compound  space group  case  theory  remark  result
Y-Ti-Co compound YTi$_{2}$Co$_{2}$  I4/mmm  (100) face, 8.2 Å film  BEEF-vdW  doubtful: it includes the strain energy of another functional's geometry  surface energy γ 1.89 J/m2
ThCuAsO  P4/nmm  (100) surface, 7.9 Å film  N12-SX  -  theoretical lowest direct band-gap energy E$_{dir}$ 0.576 eV
MnCuRbTeS  C222$_{1}$  -  HSEsol  not the ground state  largest on-site spin moment 4.421 Bohr magnetons
thallium copper tin selenide (Tl$_{2}$Cu$_{2}$SnSe$_{4}$)  Fmm2  (110) face, 16.0 Å film  HSE  -  IP 5.83 eV
strontium silver gallium germanide (Sr$_{2}$AgGa$_{3}$Ge$_{4}$)  P-4m2  neutral antisite Ag on the Ga sublattice (5-fold site), 30-atom cell  LDA  -  DOS within ~0.4 eV of E$_{F}$ 0.339 states/eV per atom
AuGeP2  I-42d  (110) surface, 9.8 Å film  r2SCAN+SOC  -  DOS within ~0.2 eV of E$_{F}$ 0.274 states/eV per atom
Nb-V-Rh-In compound NbV$_{3}$Rh$_{4}$In$_{2}$  Amm2  -  HSE  -  enthalpy of mixing ΔH$_{mix}$ from the I4/mmm end members V$_{2}$Rh$_{2}$In and Nb$_{2}$Rh$_{2}$In 18.43 meV per atom
cobalt platinum selenide (CoPtSe$_{4}$)  -  2D slab  HSEsol  -  DOS within ~0.4 eV of E$_{F}$ 0.316 states/eV per atom
Ru-Rh-Pt compound RuRh$_{2}$Pt  I4/mmm  -  OFR2  doubtful: it includes the strain energy of another functional's geometry  formation energy -0.01 eV/atom
CuZrGeAs  P4/nmm  (100) face, 3.7 Å film  GGA-PBEsol  -  work function Φ 4.65 eV
Ca2Cr2O5  Cm  Co substituting for Cr (4-fold site), 1 in 8  HISS  not the ground state  theoretical maximum bandgap in the neighbourhood of the Fermi energy 3.414 eV; theoretical HOMO-LUMO gap 3.414 eV; total magnetization of the cell 23 Bohr magnetons; largest on-site spin moment 2.575 Bohr magnetons
V-Pt-Zn compound V$_{2}$Pt$_{3}$Zn  P4/mmm  (110) face, 5.8 Å film  BLYP  -  work function Φ 4.24 eV
Au-Ag-In compound AuAg$_{4}$In$_{7}$  Amm2  neutral antisite Au on the In sublattice (10-fold site), 24-atom cell  r²SCAN  -  DOS within ~0.4 eV of E$_{F}$ 0.353 states/eV per atom
Bi2GeO5  Cmc21  -  GW (G0W0@HSE06)  -  strong optical absorption onset E$_{onset}$ at 10 μm⁻¹ 5.427 eV; reflectivity at 589 nm 13.25 %; real part of the complex refractive index at 589 nm 2.144; optical extinction coefficient at a wavelength of 589 nm 0.000; real part of the complex refractive index at 193 nm 2.988; optical extinction coefficient at a wavelength of 193 nm 1.096
strontium copper platinum germanide (SrCuPtGe$_{2}$)  I-4m2  (100) face, 12.9 Å film  HISS  -  theoretical band gap E$_{g}$ 0.00 eV
Pd5Au2Sb  I4/mmm  (100) surface, 4.1 Å film  r²SCAN  -  work function Φ 4.94 eV